Simulation summary

According to r2SCAN meta-GGA, I trapped at a vacancy of Ni in cubic trinickel silicide (Pm-3m) (I with 11 Ni and 1 Si neighbors, one Si leaving its site to form the antisite Si_Ni) has a minimum I-Ni distance of 2.44 angstrom, a minimum I-Si distance of 2.76 angstrom and an I–vacancy distance (vacancy on the nearest ideal Si site) of 0.17 angstrom.